{"compound": "trigonal Bi₄Zn₅Sr", "space_group": "#164", "method": "DFT-PBEsol", "electronic density of states near the Fermi level (within about 0.2 eV) [states/eV per atom]": 0.255}
{"compound": "tetragonal Nb₂BaAg₂O₇", "space_group": "#139", "method": "DFT-r2SCAN", "formation energy [eV per atom]": -2.36}
{"compound": "rhombohedral CrTa₂TiN₄", "space_group": "#160", "method": "DFT-PBEsol", "formation energy [eV per atom]": -1.14}
{"compound": "orthorhombic TiCdCu₂Se₄", "space_group": "#38", "method": "DFT (LDA)", "remark": "doubtful: it includes the strain energy of another functional's geometry", "relative energy E_rel (reference: I4̄2m ordering) [meV/atom]": 62.43}
{"compound": "BaSrCo4O8", "space_group": "P-31m", "method": "PET-OMat-S (machine-learned potential)", "remark": "not the ground state", "B0 [GPa]": 79}
{"compound": "Sn3GeTe4", "space_group": "P2/c", "method": "DFT-HSE06", "strong-absorption onset (α = 10 μm⁻¹) [eV]": 0.906, "reflectance at 589 nm [%]": 72.30, "index of refraction at 589 nm": 4.116, "Im(ñ) at 589 nm": 5.768, "index of refraction at 193 nm": 1.337, "Im(ñ) at 193 nm": 1.659}
{"compound": "monoclinic titanium trisulfide (TiS₃)", "space_group": "#11", "system": "+5.4% shear deformation between [100] and [010]", "method": "HSE06+D3", "calculated minimum direct energy gap [eV]": 0.884, "E(ε) − E(0) [meV/atom]": 6.332, "shearing stress (τ) [GPa]": 2.044, "lab value": "unstrained TiS3 (P21/m): band gap 1.3 eV"}
{"compound": "ZnNi2Br6", "space_group": "P-31m", "method": "rVV10", "C44 [GPa]": 6.02, "maximum local spin moment [μ_B]": 1.408, "ν_VRH": 0.296}